## rhombohedral LaAlO3 [R-3c], interstitial H, charge -1, Ci symmetry, atom: the defect's H, with 2 La and 4 O as neighbours
r2SCAN results
Einstein frequency along the stiffest axis (all other atoms fixed): 2046 cm⁻¹
Einstein wavenumber along the intermediate principal axis (all other atoms fixed): 1079 cm⁻¹
single-atom vibrational frequency in the softest direction with all other atoms frozen: 1053 cm⁻¹

## nickel on the Al sublattice at the Σ3 (111)[1-10] symmetric tilt grain boundary in RuAl with the CsCl structure, 6.49 solute atoms per nm²
LDA + Landauer transport results
remark: the same calculation in r2SCAN missed its lab check on pure metals' clean boundaries; the functionals differ widely on the added resistance; the functionals differ on the solute's moment; may not be converged; its magnetic state is unsure
spin-up areal resistance: 3.48 fΩ m²
spin-down specific resistance: 3.48 fΩ m²

## hydrogenated amorphous silicon carbonitride (a-SiCN:H, 21 at.% H, Si46N32C26H28 cell), reaction Si-H + H2 → Si-H + H2 of one molecule with one Si-H bond, at one 1.49 Å bond picked as typical, with the attacked Si bonded to 1 H, 2 N and 1 C, and the leaving H to 1 Si
PBE0-D3(BJ) on r²SCAN+rVV10 geometries results
remark: the same calculation in r2SCAN+rVV10 missed its lab check on reaction energies; the glass is a bond-switching model; this glass's gap and easiest reactions may be those of defects; an exchange, so it measures only a rearrangement of the glass
overall reaction energy from the separated molecule and glass to the reacted glass and gaseous by-product (negative if exothermic): 0.00 eV

## bilayer of GaSe-type GaInSe2 (Se-Ga-In-Se from the bottom) on SnSe2 in AbC BccB stacking, sites lettered from the bottom, anions in capitals, strained to a common lattice
LDA results
remark: not checked against measurements
valence band edge referenced to the upper vacuum level: -6.061 eV
conduction band edge with respect to the vacuum level above the slab: -5.634 eV

## substitutional Sc at the Al site 2.2 Å below the Al/Rh-terminated RhAl(110) surface
rev-vdW-DF2 results
z(Sc) − z(top atoms of clean surface): -2.11 Å
off-site relaxation distance of scandium: 0.07 Å
nearest Sc–Rh separation: 2.56 Å
nearest Sc–Al separation: 2.99 Å
Bader charge of the scandium atom: 1.42 e
maximum host-atom displacement: 0.13 Å

## surface-hydroxylated α-Al2O3(0001) with bridge-bonded OH at an areal density of 15.3 nm⁻², band of the bend of OH bonded to two Al (2 modes per cell) at the reacting site after the step O-H* + O-SiMe2(NMe2)* → (O)2SiMe2* + HNMe2 (earlier: SiMe2(NMe2)2 binds at O-H and loses NMe2 as HNMe2), 1.4 nm² cell
r²SCAN+rVV10 results
remark: the product may have lower forms; less sure, as it couples to atoms that were held
proportion of the band due to the named motion: 63 %

## amorphous phase of InGaZnO4 (3 K/ps quench), Ga atom (with a share of the trapped electrons; neighbours O at 1.89, 1.89 and 1.99 Å; nearest metal Zn at 2.50 Å; 1.43 Å from the defect) at an O vacancy with one H 2.4 Å away (charge -1; as H on metal; the missing O was bonded to 2 Ga and 1 Zn; the metals nearest to the vacant site are Zn at 1.4 Å, Ga at 1.4 Å, Ga at 2.0 Å, Zn at 3.4 Å and Zn at 3.7 Å)
r²SCAN ΔSCF results
remark: not checked against measurements; a learned potential made the glass; it may ionize in a larger cell; metals trap two of the electrons, and in HSE06 such forms are almost never as stable as charge +1; without the cell's charged background, about 0.2 eV higher per unit of positive charge
gallium 2p core-level binding energy minus its mean value in the film without defects: -0.83 eV

## amorphous oxide of Ga and Zn in the atomic ratio 1:2, Ga atom (bonded to 4 O; 2.69 Å from the defect) at interstitial H (charge -1; as H on metal; nearest metals Zn at 1.7 Å, Ga at 1.8 Å, Ga at 2.7 Å, Zn at 2.8 Å and Zn at 3.0 Å)
r2SCAN results
remark: such values missed their lab check; a learned potential made the glass; usually not the lowest form at this charge; includes a lasting rearrangement of the glass
C_Q(⁷¹Ga): 17.0 MHz
η (EFG): 0.76

## amorphous In-Ga oxide (In:Ga = 1:5), Ga atom (bonded to 4 O; 3.63 Å from the defect) (the higher in coupling of 2 such) at an O vacancy holding one H (charge -1; as H on metal; the missing O was bonded to 3 Ga; nearest metals Ga at 1.6 Å, Ga at 1.8 Å, Ga at 2.5 Å, Ga at 3.4 Å and Ga at 3.6 Å)
r2SCAN results
remark: such values missed their lab check; a learned potential made the glass; metals trap two of the electrons, and in HSE06 such forms are almost never as stable as charge +1
C_Q(⁷¹Ga): 33.0 MHz
η (EFG): 0.54

## amorphous oxide of Ga and Zn in the atomic ratio 5:1, O atom (bonded to 3 Ga; 3.81 Å from the defect) at interstitial H (charge -1; as a hydroxyl; nearest metals Ga at 2.4 Å, Ga at 2.5 Å, Ga at 2.5 Å, Ga at 2.6 Å and Zn at 2.6 Å)
r2SCAN results
remark: such values missed their lab check; a learned potential made the glass; metals trap two of the electrons; includes a lasting rearrangement of the glass
¹⁷O quadrupolar coupling constant C_Q: 5.22 MHz
η (EFG): 0.18

## Ti substituting for Si at the (011) twin boundary in MnP-type NiSi, 3.01 solute atoms per nm²
r2SCAN results
remark: the solute's site lies off the boundary plane; the solute changed the boundary's structure
shortest Ti–Ni interatomic distance: 2.42 Å
shortest Ti–Si interatomic distance: 2.73 Å
Bader charge of the Ti solute: 1.46 e
change in grain boundary normal expansion with respect to the clean boundary: 0.19 Å

## bare GaN(10-10) surface, ordered monolayer of the sulfonic acid C8H18O3S (R-SO3H → RSO3* + H*, R = octyl, H* on a surface anion)
BEEF-vdW on rev-vdW-DF2 geometries results
remark: this kind of calculation missed its lab check
energetically most favorable coverage on a per-molecule basis (out of 2.43, 3.04 and 4.06): 3.04 molecules/nm²